First-principles data

| Compound | Space group | System | Functional | Remark | Result |
|---|---|---|---|---|---|
| tetragonal LiAlTe2 | I-42d | Mg_Al | r2SCAN+rVV10 with HSE06 band edges | further charges may be stable | unpaired electrons (charge 0) 1; unpaired electrons (charge -1) 0.00 |
| rhombohedral Sr7Nb6O21 | R-3 | (01-12) face, SrO-terminated, with Sr, 2 O (out of 3 O) and SrO2 beneath | r2SCAN meta-GGA | - | work function 1.91 eV |
| tetragonal SrZnPF | P4/nmm | V_Zn, in the growth that favours it most | r2SCAN with HSE06 band edges | further charges may be stable | formation energy with Fermi level in mid gap 0.66 eV |
| monoclinic AgIn(SO4)2 | C2/m | V_In, in the growth that favours it most | r2SCAN with HSE06 band edges | further charges may be stable | formation energy with Fermi level in mid gap 0.90 eV |
| monoclinic Rb2SrThS4 | P2/m | V_Th | r2SCAN+rVV10 with HSE06 band edges | further charges may be stable | zero phonon line (hole capture at charge -1) 1.95 eV; relaxation energy (hole capture at charge -1) 1.56 eV; mean phonon energy (hole capture at charge -1) 11 meV; lower bound on the Huang Rhys factor (hole capture at charge -1) 145.6; classical barrier to nonradiative capture (hole capture at charge -1) 0.02 eV |
| tetragonal Pb9O4Br10 | P4/n | (100) face, Pb-terminated, with 2 Br beneath, from the bulk band edges | r2SCAN+rVV10 | - | electron affinity 3.00 eV |
| triclinic Cu2Mg7O9 | P-1 | (1-21) face, terminated by 2 O, with Cu2Mg7O5 beneath | r2SCAN meta-GGA | - | tensile surface stress averaged over directions 3.2 N/m |
| monoclinic YSbS3 | P21/m | Sn_Sb, in the growth that favours it most | r2SCAN+rVV10 with HSE06 band edges | - | formation energy with Fermi level at valence band top (charge +1) 0.39 eV; formation energy with Fermi level at valence band top (charge 0) 0.58 eV; formation energy with Fermi level at valence band top (charge -1) 0.94 eV |
| orthorhombic ordered W0.25Mo0.75 | Immm | (101) face, Mo-terminated, with Mo and Mo beneath | r2SCAN meta-GGA | - | work function 3.78 eV |
| orthorhombic MgSn2O5 | Cmcm | Li_Mg | r2SCAN with HSE06 band edges | further charges may be stable | unpaired electrons (charge +1) 0.00; unpaired electrons (charge 0) 1; unpaired electrons (charge -1) 0.00 |
| TmCuSi | P63/mmc | (0001) surface, ending in Tm over CuSi | r2SCAN meta-GGA | - | work function 3.38 eV |
| Ba3SnP3 | P21/c | S on P's site, site 4e at 0.26 0.7 0.87 | r2SCAN+rVV10 with HSE06 band edges | - | transition level above valence band (+1/-1) 0.90 eV; transition level below conduction band (+1/-1) 0.48 eV |
| HfGe2F8 | C2/m | (001) surface, ending in Ge over F, from the bulk band edges | r2SCAN+rVV10 | - | ionization energy 7.34 eV |
| CuAu-ordered In0.5Ga0.5P | P-4m2 | neutral V_P, P-rich | r2SCAN meta-GGA | - | unrelaxed formation energy 3.77 eV |
| monoclinic CuTaO3 | C2/m | (110) face, O-terminated, with O and Cu beneath, from the bulk band edges | HSE06 hybrid DFT | - | electron affinity 3.86 eV |
| zircon-type ZrSiO4 | - | diffusion of interstitial Cl, singly positive | RPA+ on HSE06's orbitals | this method missed its lab check | migration barrier (along [0 0 1]) 0.29 eV |